DFT results

When LiNbO2F2 (I-4m2) (gap: G0W0) is calculated with the Bethe-Salpeter equation (on r²SCAN's bands, from G0W0's gap), the calculated optical gap (first bright exciton, based on the G₀W₀ band gap) is 3.98 eV.
We ran the Bethe-Salpeter equation (on r²SCAN's bands, from G0W0's gap) on K2Ti4O9 (C2/m) and found that its calculated optical gap (first bright exciton, based on the G₀W₀ band gap) is 4.55 eV.
When B1 Br1 O3 Sn2 (P321) (gap: G0W0) is calculated with the Bethe-Salpeter equation (on r²SCAN's bands, from G0W0's gap), the calculated optical gap (first bright exciton, based on the G₀W₀ band gap) is 3.89 eV.
When PdF4 (Fdd2) (gap: G0W0) is calculated with the Bethe-Salpeter equation (on r²SCAN's bands, from G0W0's gap), the calculated optical gap (first bright exciton, based on the G₀W₀ band gap) is 1.76 eV.